Task: estimate the GGA-PBE result for Ga2SiO5 (Pnma) (-2% isotropic strain within the (010) plane).
Answer: length of lattice vector a 7.863 Å, cell length b 6.066 Å, lattice parameter c 7.649 Å, mass density 4.506 g cm⁻³, average nearest-neighbor distance ⟨dNN⟩ 1.716 Å and shortest Ga nearest-neighbour distance 1.798 Å